Simulation summary

Li2O (space group Fm-3m)
functional: r2SCAN+rVV10
bulk modulus: 89 GPa
experiment: bulk modulus 90 GPa (anti-fluorite)

ZrVO4 (space group P2/c)
functional: r2SCAN+U
bulk modulus: 235 GPa

HfZnN2 (space group P3m1)
functional: DFT-r2SCAN
bulk modulus: 200 GPa

Y5GeSe4 (space group I4/m)
functional: DFT-r2SCAN
bulk modulus: 79 GPa

HfAgRbTe3 (space group P21/m)
functional: r2SCAN+rVV10
bulk modulus: 28 GPa

AlInMgTe4 (space group I-4)
functional: r2SCAN+rVV10
bulk modulus: 31 GPa

Ag2SiSe3 (space group P21/c)
functional: DFT-r2SCAN
bulk modulus: 36 GPa

Ti2PbCaO6 (space group R3)
functional: DFT-r2SCAN
bulk modulus: 135 GPa

Al2Mn2HoC (space group P4/mmm)
functional: DFT-r2SCAN
bulk modulus: 138 GPa

Mn5Ba5O14 (space group Ama2)
functional: DFT-r2SCAN
bulk modulus: 105 GPa

In3AlSb4 (space group P-43m)
functional: r2SCAN+rVV10
bulk modulus: 49 GPa

Ni4Zr3Sb4 (space group I-42m)
functional: DFT-PBEsol
bulk modulus: 121 GPa

MnSrN2 (space group P21/c)
functional: DFT-r2SCAN
bulk modulus: 92 GPa

Mg5Rh6Sb (space group Immm)
functional: DFT-r2SCAN
bulk modulus: 140 GPa

CuP4S3Br (space group P-1)
functional: r2SCAN+rVV10
bulk modulus: 16 GPa

Ba2ScCl7 (space group P21)
functional: r2SCAN+rVV10
bulk modulus: 28 GPa

AlFe3Li4O8 (space group R-3m)
functional: r2SCAN+U
bulk modulus: 137 GPa

MgSeO3 (space group Pnma)
functional: r2SCAN+rVV10
bulk modulus: 99 GPa

MoYN3 (space group C2/c)
functional: DFT-r2SCAN
bulk modulus: 60 GPa

Ta2CeBa2N6 (space group I4/mmm)
functional: DFT-r2SCAN
bulk modulus: 134 GPa

Mn5MgO8 (space group I-4m2)
functional: r2SCAN+U
bulk modulus: 143 GPa

Sb2TeI (space group R-3m)
functional: r2SCAN+rVV10
bulk modulus: 23 GPa

Ni2Zn11 (space group I-43m)
functional: DFT-r2SCAN
bulk modulus: 118 GPa

VTiP (space group Pnma)
functional: r2SCAN+rVV10
bulk modulus: 200 GPa